[r2SCAN on r2SCAN+rVV10 geometries] freestanding TiO₂ thin film with (110) surfaces and 4 cation layers derived from the orthorhombic α-PbO₂-type structure (Pbcn), indexed with a = 4.5 Å, b = 5.5 Å, c = 4.9 Å, coverage of 2 HF per 35 Å² on each surface (remark: not checked against measurements): E_surf (mean of both faces, relative to the crystal and free HF at 0 K) = -0.5 J/m², E_ads per HF on the clean slab (negative if exothermic) = -1.842 eV